Simulation summary

crystal & symmetry & theory & result \\
\hline
In7P2As2Sb3 & I-4m2 & hybrid DFT (HSE06) & calculated largest spacing between adjacent energy levels near the Fermi level 0.293 eV; calculated occupied-unoccupied gap 0.293 eV \\
Pd$_2$OCl$_2$ & No. 141 & DFT (PBEsol) & hole eff. mass (directional harmonic avg.) 1.618 mₑ \\